crystal; symmetry; system; method; remark; result
cubic CrIr3; #221; (111) facet, 6.5 Å slab; BLYP; doubtful; spin polarization around the Fermi energy 13.59 %
24R-SiC; -; substitutional Pd impurity at the Si site (site 6 of 8), 12.5% Pd doping; r²SCAN; doubtful; "M_tot per cell 0.273 μB; maximum local spin moment 0.096 μB"
rhombohedral RuPt; #166; -; r²SCAN; -; "electronic DOS in a window of about ±0.2 eV centered on the Fermi energy 0.905 states/eV per atom; mean Fermi speed 5.632 10⁵ m/s"
tetragonal LiVN2; #122; substitutional Sn impurity at the vanadium site, site fraction 1/10; HSE; doubtful: the k-mesh, or the interpolation on it, may be too coarse; "calculated largest gap near E_F 2.294 eV; calculated energy of the lowest unoccupied state relative to the highest occupied state 0.111 eV"